Q: What does r2SCAN give for Rb4Pd2As3P (space group Pm)?
A: The density is 4.417 g/cm³, the mean distance to the nearest neighbour is 2.803 Å, the lattice constant a is 6.739 Å, the lattice constant b is 6.151 Å, the lattice constant c is 8.054 Å and the β of the conventional cell is 114.1 °.

Task: estimate the r2SCAN result for Hg7S6Se (space group R3m).
Answer: formation energy -0.23 eV per atom

Task: estimate the optPBE-vdW result for TiTa2V3C3 (titanium tantalum vanadium carbide) (space group P3m1).
Answer: density of states within about 0.2 eV of the Fermi level 0.634 states/eV per atom

Q: What does SevenNet-0 (machine-learned potential) give for the Fe-Pt-Ni compound FePtNi10 (space group C2/m) (-2.4% uniaxial strain along [010])?
A: The energy relative to the unstrained cell is 2.024 meV/atom and the uniaxial stress, positive in tension is -2.266 GPa.

Task: estimate the optPBE-vdW result for ZrHf2Ru (space group P4mm).
Answer: formation energy -0.33 eV per atom

Q: What does HSE06 give for CaMnRhP2 (space group I-4m2)?
A: The density of states within about 0.2 eV of the Fermi level is 0.259 states/eV per atom, the shear modulus (Hill average) is 90.92 GPa, the Young's modulus (Hill average) is 213.6 GPa, the elastic constant C11 is 304.0 GPa, the elastic constant C12 is 83.87 GPa and the elastic constant C13 is 52.31 GPa.

Q: What does PBEsol give for Pb3SnSeTe3 (space group P4/mmm) (+3% biaxial strain in the (001) plane)?
A: The lowest optical phonon at the zone centre (negative if imaginary) is -58.29 cm⁻¹.

Task: estimate the r2SCAN result for the Y-Zn-Ni-Sn compound YZnNiSn2 (space group I-4m2).
Answer: volume 20.5 Å³ per atom

Task: estimate the PBEsol+DMFT result for NaMgRhH6 (sodium magnesium rhodium hydride) (space group F-43m).
Answer: calculated band gap 2.73 eV

Task: estimate the PET-MAD-S 1.6 (machine-learned potential) result for BaSrCdF6 (space group Imm2).
Answer: volume 16.2 Å³ per atom

Q: What does LDA give for Cu2ZnSiS2Se2 (space group Fmm2) (-3% biaxial strain in the (001) plane)?
A: The energy relative to the unstrained cell is 11.69 meV/atom and the mean in-plane stress, positive in tension is -3.420 GPa.

Task: estimate the r2SCAN result for Pb2MgSnSe4 (space group P2/m) (+0.75% uniaxial strain along [010]) (remark: without LO-TO splitting).
Answer: highest zone-center phonon 179 cm⁻¹

Task: estimate the LDA result for CaB2ZrO6 (space group R-3c).
Answer: electron effective mass 1.79 electron masses

Task: estimate the PBEsol result for TiPtCu2 (space group Cmcm).
Answer: volume 13.3 Å³ per atom

Q: What does LDA give for Ga4SnSb2Te (space group I-42m) (remark: doubtful: the gap is so narrow that the bands may be crossed or inverted)?
A: The calculated smallest direct gap is 0.115 eV.

Q: What does HSE06 give for Fr5CuO2Te (space group P4/mmm) (-3% biaxial strain in the (110) plane, other dimensions held)?
A: The calculated smallest direct gap is 1.579 eV.